Crystal & Symmetry & Case & Functional & Remark & Lattice thermal conductivity along the b axis at 600 K from the Boltzmann transport equation with a machine-learning potential [W/m-K] & Lattice thermal conductivity κ$_{L}$ in the c direction at 600 K from the phonon BTE with a machine learning interatomic potential [W/m-K] \\
\hline
MgCr$_{2}$O$_{4}$ & Fd$\bar{3}$m, #227 & temperature: 600 & Boltzmann equation in PET-OMat, on a structure that the potential relaxed and DFT didn't & without scattering by spins & 21.46 & 21.46 \\